First-principles data

Crystal & Space group & Method & Result \\
\hline
Na3PaGe2S6 & C2/m & r²SCAN & mean Bader basin volume V_Bader of Na 9.4 Å3; mean Bader basin volume V_Bader of Pa 18.8 Å3; mean Bader basin volume V_Bader of Ge 17.0 Å3; mean Bader basin volume V_Bader of S 30.5 Å3 \\
MgHf2MnIr2Al2 & P-4m2 & r²SCAN & mean Bader basin volume V_Bader of Mg 5.4 Å3; mean Bader basin volume V_Bader of Hf 13.8 Å3; mean Bader basin volume V_Bader of Mn 13.7 Å3; mean Bader basin volume V_Bader of Ir 31.5 Å3; mean Bader basin volume V_Bader of Al 9.5 Å3 \\
hexagonal CeMgPd & P-62m & r²SCAN & mean Bader basin volume V_Bader of Ce 23.8 Å3; mean Bader basin volume V_Bader of Mg 9.2 Å3; mean Bader basin volume V_Bader of Pd 36.8 Å3 \\
tetragonal Br3Eu2SbSr & P4/mmm & r²SCAN+rVV10 & mean Bader basin volume V_Bader of Sr 20.1 Å3; mean Bader basin volume V_Bader of Eu 22.5 Å3; mean Bader basin volume V_Bader of Sb 51.3 Å3; mean Bader basin volume V_Bader of Br 43.3 Å3 \\
tetragonal BHfRh2Ru & P4/mmm & r²SCAN & mean Bader basin volume V_Bader of Hf 12.8 Å3; mean Bader basin volume V_Bader of Ru 16.6 Å3; mean Bader basin volume V_Bader of Rh 16.5 Å3; mean Bader basin volume V_Bader of B 6.0 Å3 \\
ScPd & Pm-3m & r²SCAN & mean Bader basin volume V_Bader of Sc 10.9 Å3; mean Bader basin volume V_Bader of Pd 24.9 Å3 \\
monoclinic Ba4Br2Si3 & P21/c & r²SCAN+rVV10 & mean Bader basin volume V_Bader of Ba 28.6 Å3; mean Bader basin volume V_Bader of Si 33.0 Å3; mean Bader basin volume V_Bader of Br 36.3 Å3 \\
orthorhombic Cu6In6Y & Immm & r²SCAN & mean Bader basin volume V_Bader of Y 16.4 Å3; mean Bader basin volume V_Bader of Cu 14.6 Å3; mean Bader basin volume V_Bader of In 20.4 Å3 \\
BeMnGa4Se8 & P-4 & r²SCAN & mean Bader basin volume V_Bader of Be 2.6 Å3; mean Bader basin volume V_Bader of Mn 14.9 Å3; mean Bader basin volume V_Bader of Ga 14.6 Å3; mean Bader basin volume V_Bader of Se 32.0 Å3 \\
La2Pd2Pt4Si & I4/mmm & r²SCAN & mean Bader basin volume V_Bader of La 18.9 Å3; mean Bader basin volume V_Bader of Pd 18.4 Å3; mean Bader basin volume V_Bader of Pt 21.8 Å3; mean Bader basin volume V_Bader of Si 8.5 Å3 \\
tetragonal NbNiPt5 & P4/mmm & r²SCAN & mean Bader basin volume V_Bader of Nb 11.3 Å3; mean Bader basin volume V_Bader of Ni 9.8 Å3; mean Bader basin volume V_Bader of Pt 17.5 Å3 \\
Sc5Zr & P-62m & r²SCAN & mean Bader basin volume V_Bader of Sc 18.6 Å3; mean Bader basin volume V_Bader of Zr 52.2 Å3 \\
MgZrPd2Ag2In2 & P-4m2 & r²SCAN & mean Bader basin volume V_Bader of Mg 6.1 Å3; mean Bader basin volume V_Bader of Zr 14.2 Å3; mean Bader basin volume V_Bader of Pd 22.4 Å3; mean Bader basin volume V_Bader of Ag 21.0 Å3; mean Bader basin volume V_Bader of In 19.2 Å3 \\
orthorhombic B4NbTa2W & Amm2 & r²SCAN & mean Bader basin volume V_Bader of Ta 12.4 Å3; mean Bader basin volume V_Bader of Nb 12.3 Å3; mean Bader basin volume V_Bader of W 14.4 Å3; mean Bader basin volume V_Bader of B 9.1 Å3 \\
monoclinic At2Cl3Rb6 & C2/m & r²SCAN+rVV10 & mean Bader basin volume V_Bader of Rb 33.7 Å3; mean Bader basin volume V_Bader of At 69.6 Å3; mean Bader basin volume V_Bader of Cl 42.9 Å3 \\
tetragonal La2O5Os & I4/m & r²SCAN & mean Bader basin volume V_Bader of La 18.4 Å3; mean Bader basin volume V_Bader of Os 13.7 Å3; mean Bader basin volume V_Bader of O 14.1 Å3 \\
monoclinic CsCuFe2I8 & C2/m & r²SCAN+U+rVV10 & mean Bader basin volume V_Bader of Cs 41.2 Å3; mean Bader basin volume V_Bader of Cu 13.9 Å3; mean Bader basin volume V_Bader of Fe 14.4 Å3; mean Bader basin volume V_Bader of I 47.5 Å3 \\
CaRu4Si2 & Cmmm & r²SCAN & mean Bader basin volume V_Bader of Ca 12.5 Å3; mean Bader basin volume V_Bader of Ru 16.1 Å3; mean Bader basin volume V_Bader of Si 16.2 Å3 \\
AgSnP2Se6 & C2 & r²SCAN+rVV10 & mean Bader basin volume V_Bader of Ag 19.4 Å3; mean Bader basin volume V_Bader of Sn 20.6 Å3; mean Bader basin volume V_Bader of P 14.7 Å3; mean Bader basin volume V_Bader of Se 30.5 Å3 \\
orthorhombic C12H17N4O6P & Pmn21 & r²SCAN+rVV10 & mean Bader basin volume V_Bader of C 9.3 Å3; mean Bader basin volume V_Bader of H 4.1 Å3; mean Bader basin volume V_Bader of P 3.6 Å3; mean Bader basin volume V_Bader of O 18.3 Å3; mean Bader basin volume V_Bader of N 14.8 Å3 \\
tetragonal AgLa6Ni & I4/mmm & r²SCAN & mean Bader basin volume V_Bader of La 32.6 Å3; mean Bader basin volume V_Bader of Ni 28.0 Å3; mean Bader basin volume V_Bader of Ag 29.6 Å3 \\
V4CoPt5 & Pmmm & r²SCAN & mean Bader basin volume V_Bader of V 9.7 Å3; mean Bader basin volume V_Bader of Co 10.7 Å3; mean Bader basin volume V_Bader of Pt 18.2 Å3 \\
Ca2TeS & P63/mmc & r²SCAN+rVV10 & mean Bader basin volume V_Bader of Ca 14.0 Å3; mean Bader basin volume V_Bader of Te 45.5 Å3; mean Bader basin volume V_Bader of S 35.4 Å3 \\
Ba2Ag2Se3 & C2/m & r²SCAN+rVV10 & mean Bader basin volume V_Bader of Ag 21.6 Å3; mean Bader basin volume V_Bader of Ba 27.0 Å3; mean Bader basin volume V_Bader of Se 33.0 Å3 \\
Cu2InGaS4 & I-4 & r²SCAN & mean Bader basin volume V_Bader of Cu 14.1 Å3; mean Bader basin volume V_Bader of In 18.4 Å3; mean Bader basin volume V_Bader of Ga 12.7 Å3; mean Bader basin volume V_Bader of S 25.0 Å3 \\
Ti4AsN3 & P63/mmc & r²SCAN & mean Bader basin volume V_Bader of Ti 8.4 Å3; mean Bader basin volume V_Bader of As 19.9 Å3; mean Bader basin volume V_Bader of N 11.7 Å3 \\
monoclinic In3Sn2Sr2 & C2/m & r²SCAN & mean Bader basin volume V_Bader of Sr 21.1 Å3; mean Bader basin volume V_Bader of In 31.7 Å3; mean Bader basin volume V_Bader of Sn 37.7 Å3 \\
NbO2 & I41/amd & r²SCAN & mean Bader basin volume V_Bader of Nb 10.0 Å3; mean Bader basin volume V_Bader of O 12.7 Å3 \\
monoclinic Ba4RhS & C2/m & r²SCAN+rVV10 & mean Bader basin volume V_Bader of Ba 47.3 Å3; mean Bader basin volume V_Bader of Rh 43.2 Å3; mean Bader basin volume V_Bader of S 36.2 Å3 \\
triclinic C21H16ClNO & P-1 & r²SCAN+rVV10 & mean Bader basin volume V_Bader of C 10.7 Å3; mean Bader basin volume V_Bader of H 6.3 Å3; mean Bader basin volume V_Bader of O 16.2 Å3; mean Bader basin volume V_Bader of N 13.0 Å3; mean Bader basin volume V_Bader of Cl 29.8 Å3 \\
tetragonal Al8AuY2 & P4/mmm & r²SCAN & mean Bader basin volume V_Bader of Y 15.7 Å3; mean Bader basin volume V_Bader of Au 37.6 Å3; mean Bader basin volume V_Bader of Al 17.4 Å3 \\
Rb2Li2ZrSe4 & C2/m & r²SCAN+rVV10 & mean Bader basin volume V_Bader of Rb 27.7 Å3; mean Bader basin volume V_Bader of Li 3.5 Å3; mean Bader basin volume V_Bader of Zr 13.9 Å3; mean Bader basin volume V_Bader of Se 38.0 Å3 \\